Relaxed structures from a DFT study of interstitial O near the interface of orthorhombic Hf0.5Zr0.5O2(100) on amorphous SiO2

They can include metastable forms and reference structures, such as a clean host or a free molecule. Learned potentials proposed many of the starting structures, and made any amorphous part.

A periodic cell (Hf25O175Si37Zr25, charge -1, net moment 1 μB), relaxed in r2SCAN:
262
Lattice="11.3069 0 0 0.0483 11.343 0 0 0 25.8547" pbc="T T T"
O 8.921 0.626 0.024
O 6.447 1.183 0.023
O 3.04 5.938 0.015
O 8.722 5.872 0.036
O 5.08 7.625 0.163
O 9.825 7.905 0.17
O 7.376 8.87 0.211
O 0.06 10.041 0.207
O 5.182 4.222 0.294
O 0.539 6.744 0.316
O 2.584 10.875 0.311
Zr 2.425 1.703 0.923
Hf 1.35 4.957 0.915
Hf 3.715 9.252 0.937
Zr 9.242 4.227 1.183
Zr 6.911 10.807 1.152
Hf 5.982 2.807 1.333
Zr 4.685 5.837 1.319
Hf 10.423 0.358 1.381
Hf 8.218 7.428 1.433
O 10.363 2.477 1.523
Zr 0.089 8.38 1.5
O 4.271 1.724 1.786
O 6.583 6.215 1.881
O 2.062 8.633 1.882
O 8.746 10.492 1.948
O 1.953 3.302 2.306
O 5.379 10.127 2.289
O 11.118 4.723 2.4
O 0.932 0.985 2.46
O 7.65 3.361 2.543
O 2.933 5.587 2.498
O 4.296 7.85 2.607
O 6.544 1.037 2.675
O 8.76 5.642 2.682
O 9.783 7.868 2.674
O 11.03 10.143 2.803
O 5.176 4.186 2.936
O 0.681 6.94 3.078
O 7.447 8.544 3.07
O 3.055 10.848 3.108
O 9.714 1.441 3.2
Zr 0.152 2.806 3.424
Zr 4.607 0.568 3.594
Zr 7.002 5.174 3.714
Zr 2.519 7.499 3.651
Zr 9.208 9.652 3.814
Hf 10.363 6.131 3.939
Hf 3.349 4.125 3.977
Hf 5.671 8.642 3.959
Hf 1.255 10.943 4.023
Hf 7.841 1.853 4.102
O 3.489 2.069 4.441
O 5.783 6.574 4.519
O 10.186 4.064 4.563
O 8.042 11.128 4.577
O 1.412 8.946 4.65
O 0.461 1.357 5.022
O 5.073 10.385 5.01
O 7.203 3.603 5.13
O 2.766 5.883 5.067
O 1.624 3.636 5.168
O 9.585 8.089 5.153
O 6.122 1.341 5.314
O 8.471 5.833 5.256
O 3.96 8.143 5.276
O 10.705 10.406 5.315
O 4.613 4.28 5.696
O 0.148 6.473 5.716
O 6.967 8.844 5.711
O 9.06 1.989 5.818
O 2.48 11.195 5.767
Zr 2.267 1.888 6.256
Zr 9.077 4.088 6.335
Zr 4.56 6.383 6.292
Zr 0.058 8.637 6.265
Zr 6.831 10.917 6.302
Hf 10.344 0.655 6.619
Hf 1.35 5.158 6.649
Hf 8.144 7.438 6.597
Hf 3.605 9.726 6.603
Hf 5.796 2.929 6.679
O 6.413 6.239 7.12
O 4.098 1.776 7.195
O 10.938 3.993 7.18
O 1.916 8.575 7.174
O 8.658 10.847 7.207
O 0.803 1.169 7.602
O 3.12 5.69 7.696
O 9.892 7.975 7.697
O 5.361 10.26 7.653
O 7.58 3.455 7.764
O 11.024 10.237 7.838
O 1.981 3.423 7.93
O 8.765 5.713 7.872
O 4.265 8.007 7.877
O 6.499 1.181 7.978
O 9.741 1.782 8.448
O 5.198 3.999 8.427
O 0.737 6.283 8.359
O 7.497 8.58 8.356
O 3.042 10.829 8.406
Zr 6.924 5.259 8.924
Zr 2.488 7.464 8.889
Zr 9.202 9.759 8.897
Zr 4.711 0.666 8.957
Zr 0.158 2.913 8.952
Hf 1.192 10.852 9.145
Hf 10.198 6.456 9.198
Hf 5.681 8.733 9.289
Hf 7.899 1.96 9.357
Hf 3.39 4.079 9.355
O 5.665 6.641 9.703
O 1.184 8.794 9.672
O 10.279 4.382 9.832
O 3.503 2.002 9.998
O 8.261 11.306 9.995
O 0.614 1.237 10.117
O 2.707 5.856 10.28
O 9.584 8.188 10.271
O 5.149 10.495 10.252
O 7.268 3.737 10.433
O 8.383 6.015 10.418
O 10.69 10.415 10.373
O 6.159 1.49 10.64
O 1.568 3.58 10.625
O 3.87 8.243 10.577
O 11.294 6.579 11.036
O 6.991 8.974 10.972
O 4.631 4.325 11.065
O 2.231 10.855 11.144
O 9.13 2.238 11.163
Zr 2.156 1.578 11.514
Zr 9.021 4.313 11.5
Zr 4.439 6.438 11.47
Zr 0.12 8.705 11.458
Hf 9.963 0.445 11.674
Zr 6.729 10.989 11.683
Hf 1.215 5.3 11.863
Hf 8.221 7.594 11.853
Hf 5.885 3.072 12.109
O 6.371 6.403 12.18
O 1.808 8.253 12.324
Hf 3.328 9.534 12.324
O 10.845 4.028 12.523
O 0.243 1.512 12.62
O 8.451 11.132 12.617
O 2.984 5.841 12.86
O 9.88 8.216 12.904
O 3.45 1.007 12.968
O 8.765 5.841 13.004
O 10.971 10.37 12.954
O 5.15 10.403 13.092
O 6.065 1.292 13.152
O 1.88 3.312 13.248
O 7.431 3.832 13.239
O 4.602 7.766 13.223
Si 0.267 2.906 13.407
O 4.517 3.447 13.589
Si 6.096 7.266 13.597
O 7.281 8.314 13.564
Si 4.772 0.517 13.78
O 0.77 5.879 13.797
Si 10.327 9.322 14.022
Si 7.8 5.174 14.146
O 2.693 9.887 14.207
Si 2.247 6.149 14.346
Si 3.137 3.535 14.377
O 6.486 6.046 14.643
O 0.285 8.759 14.844
O 11.069 2.728 14.881
O 9.186 9.646 15.12
O 2.858 4.9 15.191
O 2.504 7.462 15.23
Si 1.857 8.955 15.207
O 4.71 0.656 15.408
O 2.803 2.354 15.444
O 8.708 4.968 15.465
O 0.352 0.297 15.98
Si 11.067 1.779 16.183
Si 4.03 1.817 16.341
O 9.497 7.363 16.424
O 9.5 1.595 16.534
O 5 3.124 16.511
Si 9.182 8.955 16.596
Si 9.408 5.771 16.693
O 1.756 9.564 16.733
O 10.801 5.02 17.057
Si 0.507 10.504 17.161
O 0.527 2.629 17.325
O 7.447 3.018 17.288
O 7.733 9.153 17.349
O 10.406 9.69 17.391
Si 5.989 3.528 17.72
O 3.576 1.396 17.843
Si 8.675 2.135 17.806
Si 11.045 3.802 18.117
O 6.04 5.109 18.084
O 8.595 5.545 18.052
O 0.718 0.011 18.521
O 8.105 0.857 18.595
O 9.685 3.075 18.668
Si 7.01 8.895 18.804
Si 7.282 5.784 18.915
O 5.513 2.684 19.018
O 5.4 9.05 19.101
O 7.238 7.356 19.172
Si 4.177 1.814 19.307
O 0.594 4.3 19.364
O 1.238 6.866 19.693
O 7.737 9.897 19.838
Si 8.39 -0.001 19.93
O 0.571 9.343 20.02
Si 0.254 10.909 19.993
O 4.572 0.461 20.066
O 9.998 11.149 20.153
O 7.436 5.05 20.331
O 3.258 2.644 20.366
Si 1.107 5.408 20.388
O 3.082 8.651 20.438
Si 1.529 8.199 20.574
Si 4.694 8.766 20.561
O 2.578 5.067 20.923
O 0.901 0.376 21.181
O 7.823 0.84 21.153
O 5.033 4.396 21.155
O 5.297 7.439 21.269
Si 3.541 3.887 21.405
Si 6.557 4.611 21.605
O 5.09 9.915 21.639
Si 4.609 0.117 21.655
O 0.14 5.511 21.685
O 7.178 3.238 22.123
O 1.01 7.936 22.091
O 3.19 0.27 22.343
Si 7.12 1.655 22.32
O 5.605 1.113 22.437
Si 1.634 0.532 22.6
O 6.569 5.744 22.757
Si 5.568 7.016 22.815
Si 0.46 6.599 22.856
O 3.36 3.606 22.991
O 1.394 2.025 23.173
O 4.172 6.673 23.522
O 7.95 1.394 23.658
O 6.305 8.182 23.681
O 1.205 10.773 23.697
O 1.702 6.182 23.782
O 10.462 6.701 23.787
Si 2.532 2.759 24.107
Si 2.935 6.913 24.558
O 3.368 1.68 24.939
O 2.804 8.431 25.074
Si 7.897 1.648 25.224
Si 6.02 8.656 25.187
Si 1.187 10.916 25.301
Si 10.307 6.395 25.391
O 1.898 3.501 25.454
O 5.33 10.086 25.495
O 10.789 4.73 25.684
O 0.595 1.047 25.755
O 7.93 3.15 25.812

A periodic cell (Hf25O175Si37Zr25), relaxed in r2SCAN:
262
Lattice="11.3069 0 0 0.0483 11.343 0 0 0 25.8547" pbc="T T T"
O 8.658 5.832 0.007
O 6.749 0.907 0.137
O 5.118 7.514 0.119
O 0.145 9.889 0.144
O 9.837 7.825 0.156
O 7.409 8.811 0.153
O 5.336 4.188 0.315
O 0.526 6.63 0.313
O 2.671 10.707 0.268
Hf 3.692 9.036 0.845
Hf 1.324 4.838 0.886
Zr 9.228 4.13 1.097
Hf 10.479 0.238 1.19
Zr 2.468 1.467 1.161
Hf 6.097 2.648 1.179
Zr 4.684 5.75 1.321
Zr 6.783 10.563 1.345
Hf 8.215 7.366 1.376
Zr 0.078 8.277 1.481
O 4.372 1.799 1.832
O 9.493 2.009 1.754
O 6.584 6.285 1.936
O 2.026 8.645 1.941
O 8.754 10.694 1.883
O 11.062 4.133 2.067
O 2.837 5.56 2.444
O 5.077 10.124 2.365
O 0.594 1.141 2.451
O 2.091 3.206 2.511
O 7.481 3.408 2.491
O 4.252 7.739 2.6
O 6.507 0.959 2.744
O 8.858 5.595 2.656
O 9.685 7.952 2.66
O 11.014 10.126 2.736
O 2.783 0.052 2.91
O 7.322 8.853 2.865
O 5.133 4.372 2.994
O 0.576 6.755 3.019
O 9.664 2.037 3.204
Zr 4.587 0.649 3.638
Zr 0.311 2.945 3.648
Zr 2.443 7.444 3.639
Zr 6.989 5.206 3.682
Zr 9.184 9.755 3.752
Hf 3.385 4.158 3.984
Hf 5.597 8.658 3.951
Hf 1.157 11.003 3.988
Hf 7.769 1.909 4.097
Hf 10.223 6.383 4.101
O 3.604 2.158 4.571
O 10.399 4.377 4.633
O 5.845 6.664 4.554
O 1.359 8.981 4.566
O 8.097 11.227 4.589
O 5.035 10.418 4.997
O 0.47 1.365 5.052
O 7.218 3.645 5.115
O 2.754 5.887 5.056
O 9.553 8.158 5.122
O 3.906 8.174 5.248
O 1.655 3.633 5.255
O 8.426 5.898 5.272
O 10.674 10.471 5.278
O 6.126 1.375 5.366
O 6.985 8.917 5.632
O 9.15 2.111 5.724
O 4.664 4.372 5.741
O 2.499 11.213 5.674
O 0.203 6.648 5.753
Zr 2.308 1.891 6.314
Zr 9.094 4.157 6.33
Zr 4.562 6.427 6.294
Zr 0.068 8.73 6.282
Zr 6.833 10.95 6.31
Hf 10.327 0.723 6.631
Hf 8.095 7.512 6.627
Hf 3.607 9.774 6.606
Hf 5.801 2.99 6.704
Hf 1.33 5.219 6.667
O 4.114 1.841 7.245
O 10.932 4.071 7.212
O 6.404 6.332 7.153
O 1.908 8.668 7.165
O 8.653 10.927 7.204
O 0.799 1.21 7.603
O 7.591 3.512 7.749
O 3.103 5.75 7.684
O 9.876 8.039 7.674
O 5.362 10.313 7.651
O 11.011 10.304 7.834
O 8.758 5.772 7.868
O 4.255 8.064 7.868
O 6.506 1.232 8.001
O 1.976 3.472 7.955
O 7.479 8.668 8.324
O 9.735 1.842 8.419
O 5.207 4.056 8.444
O 0.735 6.34 8.367
O 3.037 10.915 8.369
Zr 6.925 5.305 8.945
Zr 2.488 7.51 8.898
Zr 9.204 9.816 8.908
Zr 4.731 0.718 8.987
Zr 0.163 2.968 8.975
Hf 10.194 6.505 9.2
Hf 1.197 10.899 9.15
Hf 5.669 8.78 9.305
Hf 7.907 2.007 9.369
Hf 3.393 4.119 9.376
O 5.672 6.696 9.709
O 1.179 8.841 9.656
O 10.281 4.436 9.837
O 8.222 0.012 9.998
O 3.517 2.052 10.018
O 0.618 1.284 10.114
O 2.71 5.903 10.277
O 9.578 8.236 10.255
O 5.135 10.534 10.266
O 7.276 3.775 10.431
O 8.386 6.058 10.421
O 10.693 10.462 10.376
O 1.57 3.627 10.63
O 3.868 8.286 10.568
O 6.167 1.526 10.652
O 11.291 6.628 11.033
O 7 9.02 10.955
O 4.639 4.375 11.072
O 2.228 10.894 11.13
O 9.149 2.28 11.155
Zr 2.159 1.616 11.524
Zr 9.023 4.356 11.512
Zr 4.439 6.483 11.48
Zr 0.124 8.748 11.46
Hf 9.967 0.484 11.688
Zr 6.728 11.026 11.703
Hf 1.214 5.35 11.873
Hf 8.221 7.635 11.858
Hf 5.883 3.109 12.124
O 6.372 6.445 12.182
O 1.816 8.292 12.306
Hf 3.328 9.585 12.337
O 10.851 4.069 12.525
O 0.25 1.551 12.615
O 8.449 11.181 12.625
O 2.987 5.882 12.863
O 9.887 8.248 12.891
O 3.449 1.016 12.964
O 8.767 5.88 13.012
O 10.967 10.402 12.962
O 5.16 10.432 13.102
O 6.057 1.327 13.166
O 1.895 3.353 13.231
O 7.433 3.871 13.23
O 4.605 7.808 13.222
Si 0.282 2.947 13.404
O 4.519 3.481 13.59
Si 6.1 7.308 13.601
O 7.279 8.364 13.55
Si 4.768 0.543 13.796
O 0.776 5.919 13.801
Si 10.334 9.34 14.028
Si 7.805 5.204 14.156
O 2.688 9.921 14.208
Si 3.14 3.571 14.378
Si 2.255 6.185 14.355
O 6.5 6.091 14.647
O 0.298 8.772 14.832
O 11.121 2.76 14.882
O 9.188 9.626 15.125
O 2.864 4.934 15.193
O 2.521 7.498 15.232
Si 1.861 8.986 15.22
O 4.683 0.667 15.42
O 2.799 2.383 15.425
O 8.709 4.948 15.464
O 0.315 0.293 15.991
Si 11.075 1.797 16.174
Si 3.998 1.831 16.351
O 9.514 7.325 16.42
O 9.495 1.689 16.476
O 5.003 3.104 16.543
Si 9.189 8.915 16.594
Si 9.41 5.736 16.706
O 1.75 9.59 16.741
O 10.804 4.994 17.078
Si 0.481 10.504 17.176
O 0.554 2.611 17.325
O 7.737 9.089 17.334
O 7.429 2.953 17.404
O 10.402 9.655 17.395
O 3.476 1.43 17.832
Si 8.716 2.108 17.821
Si 5.965 3.47 17.789
O 8.574 5.493 18.045
Si 11.078 3.776 18.133
O 6.018 5.054 18.145
O 8.284 0.737 18.534
O 0.7 11.34 18.549
O 9.725 3.044 18.695
Si 7.038 8.837 18.797
Si 7.282 5.731 18.942
O 5.447 2.603 19.057
O 5.425 8.99 19.059
O 7.27 7.305 19.199
Si 4.082 1.765 19.317
O 0.669 4.266 19.354
O 1.368 6.807 19.711
O 7.759 9.85 19.824
Si 8.486 11.282 19.924
O 4.384 0.341 19.986
O 0.616 9.285 20.018
Si 0.264 10.847 20.031
O 7.436 4.981 20.35
O 10.015 11.049 20.302
Si 1.162 5.356 20.407
O 3.234 2.573 20.451
O 3.127 8.665 20.454
Si 4.741 8.738 20.528
Si 1.594 8.158 20.581
O 7.785 0.875 21.033
O 2.576 4.971 21.057
O 0.97 0.324 21.182
O 5.048 4.294 21.246
O 5.307 7.393 21.234
Si 3.553 3.788 21.515
Si 4.588 0.058 21.573
Si 6.582 4.551 21.645
O 0.11 5.503 21.635
O 5.203 9.898 21.573
O 1.083 7.88 22.102
O 5.524 1.189 22.228
Si 7.075 1.621 22.242
O 7.248 3.211 22.205
O 3.239 0.102 22.407
Si 1.687 0.42 22.61
O 6.595 5.723 22.76
Si 0.459 6.553 22.825
Si 5.564 6.966 22.775
O 3.399 3.484 23.106
O 1.483 1.875 23.272
O 4.161 6.59 23.459
O 7.758 1.151 23.596
O 6.264 8.164 23.636
O 1.231 10.634 23.668
O 1.665 6.046 23.766
O 10.459 6.709 23.75
Si 2.581 2.63 24.236
Si 2.93 6.743 24.504
Si 8.056 1.46 25.123
O 2.765 8.254 25.054
O 3.446 1.642 25.157
Si 6.038 8.582 25.157
Si 10.278 6.321 25.328
Si 1.286 10.777 25.261
O 9.394 0.694 25.448
O 1.844 3.402 25.504
O 10.703 4.678 25.555
O 5.314 9.972 25.58
O 7.963 2.995 25.681
O 0.759 0.911 25.784
O 3.088 5.785 25.818

A periodic cell (Hf25O175Si37Zr25, charge +2, net moment 2 μB), relaxed in HSE06:
262
Lattice="11.3069 0 0 0.0483 11.343 0 0 0 25.8547" pbc="T T T"
O 9.661 8.036 0.023
O 2.927 6.06 0.148
O 11.281 10.133 0.105
O 6.715 1.099 0.206
O 9.293 1.891 0.33
O 0.23 6.493 0.306
O 4.964 7.679 0.257
O 7.28 8.825 0.314
O 4.857 4.168 0.432
O 2.496 10.94 0.372
Zr 2.376 1.812 0.948
Hf 3.596 9.319 1.089
Zr 9.071 3.989 1.207
Hf 1.447 5.057 1.266
Zr 4.68 5.884 1.318
Zr 0.057 8.492 1.28
Zr 6.83 10.722 1.289
Hf 10.458 0.539 1.431
Hf 5.849 2.796 1.38
Hf 8.223 7.372 1.469
O 10.988 3.895 1.676
O 4.2 1.626 1.813
O 6.648 6.139 1.802
O 8.778 10.736 1.78
O 1.908 8.405 1.887
O 5.348 10.061 2.432
O 0.889 1.066 2.463
O 7.621 3.32 2.505
O 2 3.357 2.517
O 3.089 5.54 2.569
O 9.923 7.88 2.571
O 8.854 5.597 2.663
O 4.187 7.86 2.69
O 11.033 10.173 2.695
O 6.443 1.023 2.77
O 9.774 1.748 3.014
O 5.258 4.115 3.004
O 0.722 6.239 2.968
O 7.522 8.587 2.99
O 3.016 10.71 3.013
Zr 4.577 0.495 3.643
Zr 0.235 2.825 3.636
Zr 7.04 5.12 3.736
Zr 2.462 7.366 3.716
Zr 9.276 9.667 3.762
Hf 5.666 8.598 4.009
Hf 1.258 10.881 4.007
Hf 7.928 1.795 4.071
Hf 3.445 4.059 4.068
Hf 10.307 6.299 4.075
O 3.546 2.004 4.494
O 10.369 4.244 4.496
O 5.838 6.543 4.475
O 1.281 8.81 4.511
O 8.13 11.095 4.525
O 0.51 1.297 5.017
O 7.298 3.559 5.084
O 2.795 5.812 5.097
O 9.59 8.085 5.076
O 5.074 10.35 5.05
O 1.694 3.549 5.257
O 8.498 5.812 5.266
O 3.962 8.087 5.282
O 10.74 10.378 5.28
O 6.232 1.286 5.375
O 9.2 2.029 5.732
O 4.708 4.269 5.724
O 0.227 6.544 5.72
O 6.992 8.828 5.667
O 2.498 11.11 5.697
Zr 2.315 1.807 6.325
Zr 4.582 6.35 6.338
Zr 0.082 8.639 6.321
Zr 6.863 10.883 6.335
Zr 9.107 4.074 6.353
Hf 10.365 0.637 6.65
Hf 8.127 7.429 6.641
Hf 5.856 2.877 6.714
Hf 1.368 5.134 6.692
Hf 3.653 9.7 6.654
O 6.433 6.248 7.119
O 1.929 8.586 7.14
O 4.135 1.758 7.211
O 10.948 4.005 7.174
O 8.687 10.852 7.187
O 0.833 1.14 7.597
O 7.634 3.441 7.733
O 3.146 5.679 7.689
O 9.907 7.961 7.654
O 5.414 10.247 7.676
O 11.035 10.23 7.847
O 8.772 5.7 7.872
O 4.274 7.995 7.877
O 6.52 1.173 8.012
O 1.987 3.409 7.96
O 0.764 6.284 8.348
O 7.525 8.591 8.322
O 9.776 1.784 8.41
O 5.246 3.977 8.432
O 3.072 10.843 8.373
Zr 2.509 7.444 8.915
Zr 9.226 9.748 8.926
Zr 4.754 0.651 9.009
Zr 0.184 2.897 8.986
Zr 6.946 5.227 8.957
Hf 10.222 6.424 9.216
Hf 1.23 10.831 9.183
Hf 5.71 8.716 9.324
Hf 7.942 1.934 9.393
Hf 3.43 4.035 9.398
O 5.717 6.625 9.691
O 1.219 8.78 9.663
O 10.324 4.367 9.839
O 3.546 1.98 10.019
O 8.318 11.294 9.979
O 0.642 1.233 10.114
O 9.612 8.169 10.242
O 2.74 5.838 10.265
O 5.167 10.48 10.272
O 7.313 3.719 10.425
O 8.425 5.984 10.425
O 10.727 10.392 10.384
O 3.902 8.211 10.546
O 1.62 3.554 10.649
O 6.207 1.462 10.661
O 7.044 8.984 10.937
O 11.326 6.569 11.027
O 4.677 4.327 11.063
O 2.272 10.863 11.131
O 9.178 2.229 11.15
Zr 9.043 4.297 11.528
Zr 4.455 6.424 11.471
Zr 0.136 8.68 11.475
Zr 2.178 1.56 11.552
Hf 9.998 0.426 11.695
Zr 6.736 10.978 11.727
Hf 1.236 5.282 11.889
Hf 8.241 7.581 11.86
Hf 5.903 3.063 12.157
O 6.382 6.424 12.161
O 1.831 8.256 12.29
Hf 3.354 9.525 12.359
O 10.869 4.012 12.528
O 0.279 1.506 12.616
O 8.457 11.152 12.606
O 3.011 5.842 12.853
O 9.896 8.21 12.897
O 3.467 0.999 12.989
O 8.776 5.833 13.008
O 10.97 10.348 12.958
O 5.172 10.418 13.117
O 6.077 1.289 13.169
O 7.452 3.848 13.242
O 4.616 7.784 13.183
O 1.887 3.298 13.3
Si 0.275 2.889 13.435
O 7.287 8.335 13.526
O 4.519 3.438 13.588
Si 6.106 7.286 13.58
Si 4.786 0.527 13.824
O 0.808 5.876 13.792
Si 10.338 9.303 14.045
Si 7.807 5.194 14.17
O 2.7 9.881 14.2
Si 3.159 3.53 14.417
Si 2.281 6.152 14.351
O 6.482 6.068 14.617
O 0.31 8.74 14.832
O 10.995 2.684 14.87
O 9.206 9.627 15.145
O 2.897 4.914 15.194
O 2.535 7.471 15.218
Si 1.871 8.955 15.218
O 4.744 0.685 15.444
O 2.861 2.372 15.504
O 8.675 5.02 15.509
O 0.337 0.316 15.993
Si 11.036 1.787 16.215
Si 4.091 1.846 16.409
O 9.503 7.385 16.466
O 9.491 1.603 16.637
O 5.058 3.153 16.566
Si 9.212 8.974 16.646
Si 9.393 5.802 16.749
O 1.775 9.587 16.722
O 10.79 5.049 17.061
Si 0.536 10.53 17.17
O 0.534 2.67 17.3
O 7.481 3.084 17.392
O 7.792 9.185 17.442
O 10.449 9.708 17.41
Si 6.018 3.597 17.79
O 3.649 1.425 17.915
Si 8.7 2.193 17.911
Si 11.084 3.845 18.116
O 8.614 5.595 18.131
O 6.072 5.178 18.163
O 0.78 0.045 18.516
O 9.749 3.13 18.727
O 8.111 0.964 18.758
Si 7.098 8.945 18.912
Si 7.311 5.834 19.015
O 5.513 2.79 19.095
O 5.491 9.129 19.209
O 0.686 4.369 19.318
O 7.292 7.403 19.302
Si 4.213 1.883 19.384
O 1.304 6.951 19.663
O 7.841 9.955 19.933
Si 8.47 0.067 20.042
Si 0.33 10.991 20
O 0.593 9.418 20.052
O 4.66 0.571 20.188
O 10.091 11.273 20.199
Si 1.194 5.483 20.328
O 3.258 2.691 20.439
O 7.431 5.081 20.436
O 3.121 8.754 20.418
Si 1.584 8.281 20.542
Si 4.721 8.845 20.623
O 2.654 5.154 20.899
O 1.034 0.455 21.166
O 7.967 0.856 21.337
O 5.056 4.365 21.311
O 5.241 7.497 21.368
Si 3.531 3.942 21.46
O 0.226 5.576 21.638
Si 6.575 4.63 21.719
O 5.066 9.974 21.739
Si 4.673 0.197 21.763
O 1.095 8 22.075
O 7.221 3.272 22.285
O 10.141 3.163 22.43
O 3.268 0.446 22.468
Si 7.221 1.678 22.462
Si 1.692 0.651 22.607
O 5.727 1.095 22.594
Si 0.517 6.672 22.785
O 6.53 5.796 22.856
Si 5.515 7.059 22.895
O 3.244 3.749 23.057
O 1.358 2.105 23.245
O 10.139 3.654 23.513
O 4.134 6.746 23.665
O 10.446 6.765 23.663
O 1.226 10.881 23.691
O 8.057 1.436 23.839
O 6.236 8.229 23.787
O 1.642 6.289 23.857
Si 2.433 2.918 24.183
Si 2.866 6.998 24.649
O 3.289 1.841 25.024
Si 10.187 6.648 25.232
O 2.666 8.504 25.2
Si 7.908 1.942 25.329
Si 5.919 8.688 25.278
Si 1.165 11.019 25.277
O 1.77 3.638 25.56
O 5.252 10.115 25.668
O 0.559 1.132 25.796
O 7.431 3.431 25.755
O 9.064 5.635 25.828
